formula, symmetry, case, method, remark, result
Ag4Ge2S4SeTe, "Cm, monoclinic", -, hybrid DFT (HSE06), -, calculated band-gap energy 1.51 eV
Hg2PoTe, P4/mmm, "As substituting for Po, 1 in 8", PET-MAD-S 1.6 (machine-learned potential), -, substitutional energy 0.73 eV
Ca2Cl2NiO10Te4, "P-1, triclinic", "neutral point defect Cl_i, 38-atom cell", DFT (r2SCAN), -, net magnetic moment of the simulation cell (spin only) 3 μ_B; largest local spin magnetic moment μ_spin 1.602 μ_B
Ag3In8Zn, "Pm-3m, cubic", -, r2SCAN+D4, -, E_f -0.04 eV/atom
β-As2Co2O7 (110), "C2/m, monoclinic", 5.0 Å film, hybrid DFT (HSE06), -, γ_surf 0.45 J m⁻²
BiCaCu, "F-43m, cubic", -, DFT (r2SCAN), -, "near-Fermi-level density of states (DOS, window half-width ≈ 0.2 eV) 0.044 states/eV per atom"
Cs2SbTl, "Imm2, orthorhombic", -, DFT-PBEsol, -, volume 43.2 Å^3/atom
orthorhombic CuGeO3, -, "point defect H_O (3-fold site), 1 in 18", r2SCAN+D3(BJ), not the ground state, cell parameter a 8.277 Å; lattice parameter b 2.943 Å; unit-cell parameter c 4.801 Å; average distance from the dopant site to its 3 nearest neighbors 1.937 Å; relative change in volume per atom -0.342 %
O3VZn (010), "Cmcm, orthorhombic", 20.3 Å film, DFT (LDA), -, EA 4.94 eV
AsCdInS, "R3m, rhombohedral", -, r2SCAN+SOC, -, directional harmonic mean hole mass ⟨1/mh*⟩⁻¹ 0.100 m_e
PdPtGe, P4/nmm, -, PET-OMAD-S (machine-learned potential), -, E_f -0.49 eV/atom
Al2La3Mg (110), "P4/mmm, tetragonal", 5.3 Å film, DFT (r2SCAN), -, γ_surf 0.83 J m⁻²
GaMg4Zn, -, "(110) film, about 12 Å thick, with Al for the outermost Ga", HSE12, -, E_vac − EF 3.89 eV
Ti4C2AsP, P-6m2, -, hybrid DFT (HSE06), doubtful: it includes the strain energy of another functional's geometry, E_f -1.10 eV/atom
Hf8Sn (100), "I4/mmm, tetragonal", 18.9 Å film, PET-OMAD-S (machine-learned potential), -, γ_surf 2.06 J m⁻²
CCrTi (11-20), "R3m, rhombohedral", 7.4 Å film, MS-B86bl, -, calculated band-gap energy 0.00 eV